Simulation summary

compound & space group & system & experimental value & theory & remark & formation energy per atom [eV per atom] \\
\hline
ordered Si$_{0.5}$Ge$_{1.5}$N$_{2}$O & P1 & - & - & DFT-PBEsol & - & -0.90 \\
ZrSn3Se2S6 & C2/m & - & - & PBE+D3(BJ) & - & -0.72 \\
In2C3N6 & R-3c & - & - & DFT-PBEsol & - & 0.02 \\
Nb$_{5}$Te$_{4}$ & I4/m & - & - & PW91 & doubtful: it includes the strain energy of another functional's geometry & -0.33 \\
Ba$_{2}$ZrSnO$_{6}$ & P4/mmm & - & - & SevenNet-0 (machine-learned potential) & - & -2.77 \\
In$_{3}$AlGa$_{2}$S$_{3}$Se$_{3}$ & Cm & freestanding sheet, 1L nanosheet & - & PET-MAD-S 1.6+D3(BJ) (machine-learned potential) & - & -0.67 \\
BiSbSeTe$_{2}$ & R3m & - & - & PET-OMAD-S+D3(BJ) (machine-learned potential) & - & -0.21 \\
defect chalcopyrite CdGa2Se4 & I-4 & - & - & rSCAN & doubtful: it includes the strain energy of another functional's geometry & -0.75 \\
In$_{2}$AlAs$_{2}$Sb & P3m1 & - & - & PBE+D3(BJ) & doubtful: it includes the strain energy of another functional's geometry & -0.16 \\
ordered WHf$_{0.5}$Ti$_{0.5}$O$_{4}$ & Pmmm & - & - & DFT-PBEsol & - & -2.54 \\
ordered KBr$_{0.75}$Cl$_{0.25}$ & Im-3m & - & - & DFT-PBEsol & - & -1.83 \\
ferroelectric orthorhombic hafnium oxide & - & - & HfO2 (phase not stated): formation enthalpy -1113.5 kJ/mol (298 K) & DFT-PBEsol & - & -3.65 \\
ordered CrI$_{0.5}$Br$_{2.5}$ & - & freestanding sheet & - & SevenNet-l3i5 (machine-learned potential) & - & -0.86 \\
ScCrC2 & P63/mmc & - & - & DFT-PBE & - & -0.42 \\
BaSrHfZrO6 & C2/c & - & - & DFT-PBE & - & -3.35 \\
ordered NbMo$_{0.5}$W$_{1.5}$ & P3m1 & - & - & PET-MAD-S 1.6 (machine-learned potential) & - & -0.04 \\
TiMo$_{3}$CN$_{3}$ & P3m1 & - & - & DFT-PBEsol & doubtful: it includes the strain energy of another functional's geometry & -0.67 \\
Se$_{3}$S & Im-3m & - & - & r2SCAN+D4 & - & 0.31 \\
antifluorite Na2Se & Fm-3m & - & formation enthalpy -343.2 kJ/mol & DFT-PBE & - & -1.07 \\
MgCdZnS$_{3}$ & Cmc2$_{1}$ & - & - & PBE+D3 & doubtful: it includes the strain energy of another functional's geometry & -1.03 \\
Ti$_{4}$CN & I-4m2 & - & - & DFT-r2SCAN & doubtful: it includes the strain energy of another functional's geometry & -1.10 \\
NaSc3HgAs4 & P-43m & - & - & vdW-DF-C09 & doubtful: it includes the strain energy of another functional's geometry & -0.53 \\
Pt$_{3}$Hg & Pm-3m & - & - & PET-MAD-S 1.6 (machine-learned potential) & - & 0.02 \\
CsNaF2 & R-3m & - & - & vdW-DF-cx & doubtful: it includes the strain energy of another functional's geometry & -2.67 \\